First-principles data

NbS4W (P-6m2) (+3% biaxial strain in the (0001) plane) was studied in PBE+D3(BJ), where its a equals 3.321 Å, its c lattice constant equals 11.91 Å, its calculated density equals 5.914 g/cm³, its average distance from each atom to its closest neighbor equals 2.457 Å, its minimum first-shell distance around Nb equals 2.470 Å and its d_max from Nb to its first coordination shell equals 2.470 Å.
CoSi (F-43m) was studied in MACE-MPA-0 (machine-learned potential), where its E − E(P213) equals 984.8 meV per atom.